Computed values

gaseous TeCl(OSiMe3), name: chloro(trimethylsiloxo)tellurium | ωB97M-V without VV10//ωB97X-D3(BJ) (remark: not checked against measurements) | isotropic static electronic polarizability 17.5 Å³
subsurface P interstitial at the Si-terminated (112) surface of tetragonal WSi2, P: 1.2 at./nm², strongest-binding site ≤ 2.15 Å deep | rev-vdW-DF2 (remark: a host atom moved far off its site; metastable, as a structure with a displaced host atom lies over 1 eV lower) | lowest of the three P normal-mode frequencies in a rigid host 313 cm⁻¹ | middle of three vibrational eigenfrequencies with only the P atom free to move 353 cm⁻¹ | ν_max(P) (highest of 3 modes, fixed host) 477 cm⁻¹
cubic gallium phosphide, (Si(Ga) + Te(P)) complex, most favourable atomic arrangement for each defect charge | DD-r2SCAN (remark: the pair may not be bound; not checked against measurements) | relaxation volume for q = +2, E_F at the VBM 14.9 Å³ | relaxation volume in charge state +2 with the Fermi level at the conduction band minimum 9.2 Å³ | slope of defect formation energy vs. (001) biaxial tensile strain, charge state +2, Fermi level at VBM -97 meV/% | strain derivative of the defect formation energy for uniaxial stress along [110] (tensile strain positive), charge state +2, E_F at the VBM, minimum over defect orientations -51 meV/% | maximum strain derivative of the defect formation energy over orientations, uniaxial tension along [110], charge state +2, Fermi level at the VBM -44 meV/%
c-silicon, (Au(Si) + Li(i)) complex, total magnetic moment 3 μB for q = +1 and 2 μB for q = 0 | HISS (remark: the spin is unsure; from an extrapolated curve; such barriers missed their lab check, and real ones can be far lower) | classical e⁻ capture barrier (CCD curve crossing, q_initial = +1) 1.80 eV | classical hole capture barrier at charge 0 from the configuration coordinate diagram 0.21 eV
perovskite-type BaTiO3 in which bismuth replaces 1 of the barium atoms and scandium replaces 1 of the titanium atoms in 8 formula units, single stress-free SQS, space group R3m, pseudocubic axes a ≤ b ≤ c, single-domain response at 0 K and constant strain | PBEsol (remark: the same calculation in r2SCAN+rVV10 missed its lab check; the cell is polar, so this may be a frozen ferroelectric's response) | ΔD/(ε_0 ΔE) along c between E = ±1 MV/cm 52.4 | change in c-axis polarization on applying 1 MV/cm along c with the stiffer polarity 4.15 μC/cm² | capacitive energy density on charging to 1 MV/cm along +c or −c, whichever is dielectrically stiffer 2.03 J/cm³ | electric polarisation induced by a 1 MV/cm field in the more polarisable sense of the c axis 4.96 μC/cm² | c-axis energy storage density (ESD) at 1 MV/cm for the softer polarity 2.59 J/cm³
amorphous Ga-Zn oxide (Ga:Zn = 5:1), Ga atom (bonded to 4 O; 3.93 Å from the defect) at interstitial H (charge -1; as H on metal; nearest metals Zn at 1.6 Å, Ga at 1.8 Å, Ga at 2.7 Å, Ga at 2.8 Å and Ga at 2.8 Å) | LAK on r2SCAN geometries (remark: such values missed their lab check; a learned potential made the glass; usually not the lowest form at this charge) | ⁷¹Ga C_Q -22.9 MHz
OH-terminated amorphous HfO2 (6.7 OH nm⁻²), N atom (in a molecule with no bond to the surface; bonded to H and 2 Si; accepting an H bond from O, donating an H bond to O) of intact adsorbed SiMe3(NHSiMe3), adsorbate coverage of 0.84 per nm² | r2SCAN on r2SCAN+rVV10 geometries (remark: one small patch, and a learned potential made the glass) | Bader charge on N in the ground state -1.97 e | final-state Bader charge of N, including the core-hole charge -1.57 e | extra electrons in the adsorbate's Bader volumes with the core hole relative to the ground state (overestimate of charge transfer) 0.11
LaNiO3(001)/Pca2_1-Hf0.5Zr0.5O2(001)/LaNiO3(001) heterostructure in short circuit with LaO electrode termination at both interfaces, 8 cation planes thick, ordered alloy, cubic perovskite LaNiO3 strained to fit the film, abrupt single-domain model, polarization counted from cubic fluorite | LDA on r2SCAN+rVV10 geometries (remark: the same calculation in HSE06 missed its lab check; the electrode is strained by up to 6.2%; an electrode reconstructed) | electron SBH at the interface on the tail side of the polarization vector 2.69 eV | electron barrier Φ_e at the interface with positive bound polarization charge 2.31 eV | Schottky barrier for holes Φ_Bp (P away from the contact) 1.26 eV | φ_Bp at the interface where P points from the film into the electrode 1.64 eV
rutile tin dioxide (P42/mnm), (N(O) + Zn(Sn)) complex, most favourable atomic arrangement for each defect charge | HSE06 (remark: the supercell may bias an open shell's anisotropy; not checked against measurements) | P_min (q = +2, E_F at VBM), lowest principal value of the elastic dipole tensor P_ij (P > 0 for expansion) -0.6 eV | middle eigenvalue of the elastic dipole tensor, charge state +2, E_F at the valence band maximum (positive for lattice expansion) 9.5 eV | largest elastic dipole eigenvalue at charge +2, Fermi energy at the valence-band maximum (positive if the lattice expands) 15.8 eV
the reaction OH* → H* + O* on Ru/Si-terminated CsCl-type RuSi(110) precovered with 10.3 O per nm², 0.97 nm² cell | optB88-vdW//rev-vdW-DF2 (remark: the same calculation in rev-vdW-DF2 missed its lab check on clean surfaces' barriers; the layer has a lower arrangement that the search missed; the surface itself rearranges; counts from the reactant's rearranged layer; may include a further rebuilding of the surface; the barrier may be too low, as DFT didn't follow the whole path) | difference in gas-referenced transition-state energy between the covered and clean surfaces (covered − clean) -0.58 eV
bare (0001) β-Si3N4, O atom (in C4H10AlO; bonded to C and Al, and to Si of the surface) of the adsorbed product of the step AlMe2(OiPr) → AlMe(OiPr)* + Me*, adsorbate coverage of 0.67 per nm² | r2SCAN on r2SCAN+rVV10 geometries (remark: the surface is metastable, as it has a lower form; the product may have lower forms) | Bader charge on O in the ground state -1.45 e | final-state Bader charge of O, including the core-hole charge -0.86 e | extra electrons in the adsorbate's Bader volumes with the core hole relative to the ground state (overestimate of charge transfer) 0.18
elementary step *SiF → *F + *Si on Ir(100) | harmonic transition-state theory on r2SCAN+rVV10//rev-vdW-DF2 (remark: the same calculation in rev-vdW-DF2 missed its lab check on barriers) | lg(k_fwd/s⁻¹) at 200 °C -13.5 | lg(k_fwd/s⁻¹) at 300 °C -8.9 | lg(k_fwd/s⁻¹) at 400 °C -5.6 | log₁₀(k_−1/s⁻¹), reverse step, per site with θ = 1 for each reacting adsorbate, T = 300 °C 6.1
the aqueous reaction H2O + Zr(OH)3(OSiF3) → SiF3(OH) + Zr(OH)4, undissociated molecules at 1 mol/L in pure water, no explicit solvent | ωB97M-V/SMD//B3LYP-D4 (remark: checked against only a few measurements) | free-energy change ΔG from reactants to products at 25 °C 25.9 kJ mol⁻¹ | electronic reaction energy ΔE 49.6 kJ mol⁻¹
W(110) surface carrying 7.1 adsorbed sulfur atoms per nm², with no termination before adsorption, reaction S(g) → S(surface), surface unit cell of 0.85 nm² | rev-vdW-DF2//r2SCAN+rVV10 (remark: r2SCAN+rVV10 missed its lab check) | ΔE_r averaged over coverage from 0 to this value -6.13 eV
polar orthorhombic HfO2 (space group 29) with cation-site Pr at 6.25% and compensating O vacancies on 1.56% of the O sublattice, zero pressure, single Hf30Pr2O63 SQS realization, uniform (no nucleation or domain walls) switching via Pbcm with through-plane O displacement past the cations | LDA (remark: not checked against measurements) | polarization reversal barrier 151.3 meV per formula unit | energy of the polarization-reversed state with respect to the starting state, for a fixed dopant arrangement 4.5 meV per formula unit | c-axis spontaneous polarization, half the polarization change on switching 66.2 μC/cm²
amorphous SiO2 surface with an OH density of 4.1 nm⁻², reaction O-H* + O-Sb(NMe2)2* → (O)2Sb(NMe2)* + HNMe2 (later ligand exchange; following O-H* + Sb(NMe2)3 → O-Sb(NMe2)2* + HNMe2; the grafted Sb is bonded to one O of the surface), surface cell area 1.45 nm² | rev-vdW-DF2//r2SCAN+rVV10 (remark: not checked against measurements; may be largely strain; one patch of a glass that a learned potential made) | ΔE_rxn (separated products) 0.70 eV | reaction energy to the adsorbed products, before desorption -0.03 eV | desorption energy E_des (gaseous product) 0.73 eV
reactant-side complex (gas-phase protolysis, Ti(OH)Cl3 + H2O → Ti(OH)2Cl2 + HCl), multiplicity = 1 | PBE0-D3(BJ)//ωB97X-D3(BJ) (remark: not checked against measurements) | relative enthalpy at 298 K (vs. separated reactants) -32.1 kJ mol⁻¹
the reaction (CH3)3CNH2* → CH3C(CH2)(CH3)NH2* + H* on Ru(0001) precovered with 7.9 CO per nm², 1.02 nm² cell | optB88-vdW//rev-vdW-DF2 (remark: the same calculation in rev-vdW-DF2 missed its lab check on clean surfaces' barriers) | energy barrier for the surface reaction from the adsorbed initial state 0.78 eV | difference in gas-referenced transition-state energy between the covered and clean surfaces (covered − clean) -0.30 eV
the reaction Ru(acac)2(CO)2* → Ru(acac)(CO)2* + acac* on Al-terminated RuAl(100) precovered with 1.9 CH3CH(CH2)CH3 per nm², 1.61 nm² cell, acac: acetylacetonate | harmonic transition-state theory on RPBE//rev-vdW-DF2 (remark: any barrier to entering the layer is left out; may be too fast, as any rise to the separated fragments isn't counted) | log10 of the reactive uptake coefficient at 300 °C, excluding site blocking by the layer -0.5
c-indium oxide, (Mg(In) + Zr(In)) complex, charge +1, spin 1/2, on the In site with 6 O at a mean 2.18 Å and the In site with 6 O at a mean 2.19 Å, about C1 symmetry, nucleus: In with 6 O at 2.13 to 2.19 Å, 2.19 Å from the atom with the most spin | r2SCAN on HSE06 geometries | e²Qq/h of ¹¹⁵In -83.9 MHz | integrated spin magnetization in the atom's Voronoi volume -0.009 electrons
hydrogenated a-Si containing 10 atomic percent hydrogen (represented by H12Si108), reaction Si-Si + HBr → Si-Br + H-Si of one molecule with one Si-Si bond, at one 2.43 Å bond picked for a low product, with the attacked Si bonded to 4 Si, and the leaving Si to 4 Si at angles of 62°, 91° and 119° to the bond | r2SCAN+rVV10 (remark: a learned potential made the glass; some cells of the glass have a lower form; the molecule falls apart with no barrier) | ZPE(products) − ZPE(free reactant molecule) − ZPE(empty glass) 0.08 eV
monoclinic Al7BN8 (Cm), Pd(B) defect, ordered structure, atoms exchanged with the bulk elements | r2SCAN with HSE06 band edges (remark: not converged with the cell's size; not checked against measurements) | defect formation enthalpy with the Fermi energy at midgap 3.78 eV | most stable charge state with the Fermi level at midgap -1 e
a-Al2O3 between two TaN(001) contacts (4.8 extra O/nm²), Ta atom (bonded to 1 C at 1.82 Å and 5 N at 2.14 to 2.67 Å; bonded to the added C; 0.3 Å outside the electrode's outer plane) at C on O's site (2.1 Å into the amorphous Al2O3 from the electrode's outer plane) in a stack | LAK ΔSCF on r2SCAN geometries (remark: atoms' shifts narrowly missed their lab check; one small model of the interface; the stack has a lower, rebuilt form) | ΔBE (Ta 4f, same atom, with defect minus without) -1.41 eV
a parallel bilayer of H-WTe2 on SnS2 midway between AbC AbA and AbC BcB stacking, sites lettered from the bottom, anions in capitals, strained to a common lattice | r2SCAN+rVV10 (remark: not checked against measurements; rough, as the gap is nearly or fully closed) | energy relative to AbC AbA stacking 10.93 meV per unit cell | spacing of the atomic planes bounding the van der Waals gap 3.432 angstrom | electrostatic potential step Δφ across the slab (vacuum above minus below) 194.6 mV
Sn-doped InAs (F-43m, 6.25% of As sites substituted, 1.1×10²¹ cm⁻³), neutral dopants in a periodic supercell, lattice constants fixed at the undoped r2SCAN+rVV10 values, without SOC | HSE06 on r2SCAN geometries (remark: this method missed its lab check) | calculated band gap change of the undoped host at the same hole concentration in a jellium background -0.011 eV | absorption-edge upshift ΔE (undoped host + jellium, same hole concentration p) 0.585 eV | optical mass of the pristine host at the same hole density with compensating jellium 0.478 m₀ | unscreened plasmon energy of the undoped host at matched hole density in a homogeneous neutralizing background 1.79 eV
bare monoclinic ZrO2(-111) substrate, ordered monolayer of the phosphonic acid C6H2F5O3P (R-PO(OH)2 → RPO3H* + H*, R = pentafluorophenyl, H* on a surface anion), molecules packed at 3.38 per nm², 3 to a cell | r2SCAN+rVV10 on rev-vdW-DF2 geometries (remark: this kind of calculation missed its lab check; such changes were mostly too negative; protons moved, so the layer isn't quite the equation's product) | work function change upon coating (vacuum level shift, no band bending) 0.39 eV
an O vacancy in amorphous In-Sn oxide (In:Sn = 9:1), mean over sites, Fermi level at the conduction band minimum, against ½O2 | HISS (remark: a learned potential made the glass; not checked against measurements) | E^f (q = +2) 2.73 eV
SiH2I2* → SiHI2* + H* on CoSi2(111), Si-terminated, 1.8 PF3 nm⁻² precoverage, 1.12 nm² surface supercell | harmonic transition-state theory on optB88-vdW//rev-vdW-DF2 (remark: the same calculation in rev-vdW-DF2 missed its lab check on clean surfaces' barriers; any barrier to entering the layer is left out) | log10 of the reactive uptake coefficient at 300 °C, excluding site blocking by the layer -2.3
a-HfO2/a-In3GaZn2O8 stack, In atom (bonded to 5 O at 2.05 to 2.32 Å and 1 H at 2.13 Å; bonded to the added H; 3.3 Å into the amorphous In3GaZn2O8 from the interface) at an O vacancy with added 2 H (charge +2; 1.3 Å into the amorphous In3GaZn2O8 from the interface) in a stack | HSE06 ΔSCF (remark: atoms' shifts narrowly missed their lab check; one small model of the interface) | ΔBE (In 3d, same atom, with defect minus without) 0.49 eV
amorphous InGaZnO4 with 6.9 OH per nm², gain peak (mostly the O-H stretch of hydrogen-bonded OH bonded to two Zn) in the infrared difference spectrum (after less before, reacting groups only, field normal to the surface, 20 cm-1 line width) of the step O-H* + WF6 → O-WF5* + HF, 1.2 nm² cell | r2SCAN+rVV10 (remark: not checked against measurements; one small patch, and a learned potential made the glass; the product may have lower forms) | integrated absorption intensity A gained per cell, as for one IR line of equal height 59 km/mol
Hf-site Si near the a-HfO2/a-InGaZn4O7 interface, 2.5 Å into the amorphous HfO2 from interface 1, at a site bonded to 7 O, Fermi level at the VBM of amorphous InGaZn4O7, against Si and hcp Hf | HSE06 (remark: one site in one model; includes a wider rearrangement of the stack; not converged with the cell's size; a hybrid's energy for a metal is a doubtful reference; not checked against measurements) | defect formation energy E_f for q = +2 -0.43 eV | defect formation energy E_f for q = +1 1.46 eV | defect formation energy E_f for q = 0 2.82 eV
LiF(100), ligand transfer F* + Ga(CH3)3 → CH3* + GaF(CH3)2, which hands CH3 to a top Li atom (originally bonded to 5 F), surface unit cell of 1.18 nm² | RPBE//r2SCAN+rVV10 (remark: not checked against measurements) | binding energy of the reactant on the surface before reaction (negative if bound) 0.25 eV